crystal & symmetry & method & remark & net spin moment [μB per atom] \\
\hline
hexagonal Zr$_2$Y$_3$Si$_3$ & P6$_3$/mcm, hexagonal & DFT (PBE) & - & 0.0 \\
rhombohedral InNaTe$_2$ & R$\bar{3}$m, rhombohedral & r2SCAN+rVV10 & - & 0.0 \\
orthorhombic RhCaF$_7$ & Imma, orthorhombic & r2SCAN meta-GGA & the magnetic order is undecided & 0.2 \\
hexagonal Ni$_3$ScSi$_2$ & P6/mmm, hexagonal & DFT (PBE) & - & 0.0 \\
cubic Lu$_2$YbO$_4$ & Fd$\bar{3}$m, cubic & r2SCANh & - & 0.0 \\
monoclinic OsTa$_6$Si$_2$ & C2/c, monoclinic & DFT (PBE) & - & 0.0 \\
triclinic AlSb$_2$Te$_2$Cl$_4$ & P$\bar{1}$, triclinic & r2SCAN+rVV10 & - & 0.0 \\
orthorhombic MoRbNS$_2$ & Cmcm, orthorhombic & r2SCAN+rVV10 & - & 0.0 \\
AuRh(CN)2 & Cmmm & r2SCAN meta-GGA & the magnetic order is undecided & 0.0 \\
LuTaN & P4/nmm & r2SCAN meta-GGA & - & 0.0 \\
NaInO2 & R-3m & r2SCAN meta-GGA & - & 0.0 \\
LiGeTaO5 & C2/c & r2SCAN meta-GGA & - & 0.0 \\
Mn3Ni2Cu4Al3 & P-3m1 & r2SCAN meta-GGA & - & 1.0 \\
orthorhombic Ba$_3$K$_2$Se$_6$ & Pmm2, orthorhombic & r2SCAN+rVV10 & - & 0.0 \\
tetragonal HfThO$_4$ & I4$_1$/a, tetragonal & r2SCAN+rVV10 & - & 0.0 \\
monoclinic MoNb$_2$K$_2$O$_9$ & Cm, monoclinic & r2SCAN meta-GGA & - & 0.0 \\
cubic MgLu$_2$S$_4$ & Fd$\bar{3}$m, cubic & r2SCAN meta-GGA & - & 0.0 \\
monoclinic AuTeI & P2$_1$/c, monoclinic & HSE06+D3 & - & 0.0 \\
rhombohedral GaLi$_3$H$_6$ & R$\bar{3}$, rhombohedral & r2SCAN meta-GGA & - & 0.0 \\
aluminum trichloride & P2$_{1}$/c & r2SCAN+D4 & - & 0.0 \\
GdAuGe & P63mc & r2SCAN meta-GGA & the magnetic order is undecided & 0.0 \\
tetragonal TaTlRb$_2$S$_4$ & I$\bar{4}$2m, tetragonal & r2SCAN+rVV10 & - & 0.0 \\
SrTh2I6 & C2/m & r2SCAN+rVV10 & - & 0.0 \\
tetragonal AgCsBr$_3$ & I4/mmm, tetragonal & r2SCAN+rVV10 & - & 0.0 \\